Calculated properties

formula, method, remark, result
Mg contact to SiGe(110), r2SCAN, -, interfacial energy σ 0.50 J/m2
crystalline W3NbC4 on amorphous ZrO2, r2SCAN, a learned potential made the glass, metal work function after separation from the dielectric 3.970 eV; rigid work of separation 1.744 J/m2
tetragonal AgGaS2(101)/tetragonal SrS2(112) interface, r²SCAN+rVV10, -, work of separation W_sep 0.95 J/m2; shortest interatomic distance across the interface 2.34 Å; interface dipole Δ 1.63 eV
Ru2Si contact to diamond(111), r2SCAN, -, interfacial energy σ 3.65 J/m2
Pd3Sn contact to ZnSe(001), r²SCAN with HSE06 band edges, this method failed its lab check, Schottky barrier height for electrons 1.14 eV; Schottky barrier height for holes 1.15 eV
ML GeSe/HfTe2, r²SCAN+rVV10 with HSE06 band edges, "this method failed a lab check: a barrier's change between two contacts, against spectra", Schottky barrier height for electrons 1.576 eV; Schottky barrier height for holes 0.294 eV
crystalline WZr–a-HfO2 interface, r²SCAN with HSE06 band edges, a learned potential made the glass; doubtful, Schottky barrier height for holes 4.375 eV
CuAu(101)/YPO4(100) interface, r²SCAN+rVV10, this method failed a lab check: a work of adhesion's change between two substrates, work of separation W_sep 0.69 J/m2; work of adhesion (limited to the metal's work of cohesion) 0.69 J/m2; equilibrium contact angle 120 deg
Ta(110) on YF3(010) (β-YF3 structure), r²SCAN+rVV10, -, equilibrium interfacial distance d0 2.27 Å
3C-SiC channel with an a-Nd2O3 dielectric, dielectric-dependent PBE0, a learned potential made the glass; this method failed its lab check; 4f levels left out, calculated dielectric film band gap (Eg) 4.953 eV
TiAl(101)/polar orthorhombic hafnia-structured HfO2(110) interface, r²SCAN+rVV10 with HSE06 band edges, -, Schottky barrier height for electrons 1.86 eV
tetragonal Nb5Si3(110)/brownmillerite Ca2Al2O5(010) interface, r²SCAN+rVV10, -, shortest interatomic distance across the interface 1.99 Å; interface dipole Δ 0.77 eV